Computed values

We ran PET-OMat-S (machine-learned potential) on In2Al2NAs3 [Amm2] (+4.5% shear strain between [100] and [001]) and found that its E_strain is 5.579 meV/atom and its τ is 1.661 GPa. When Sr2NiAg [P63/mmc] is calculated with HSE06, the DOS near EF (about ±0.2 eV) is 0.638 states/eV per atom. We ran r2SCAN on Ru2As3P [Pm] (+2.4% biaxial strain in the (001) plane) and found that its E_strain is 21.65 meV/atom and its ⟨σ∥⟩ (tension positive) is 8.615 GPa. We ran HSE06 on orthorhombic Ca2MnO3 [Immm] (uniaxial strain ε = +1.2% along [010]) and found that its maximum local spin moment is 4.559 Bohr magnetons.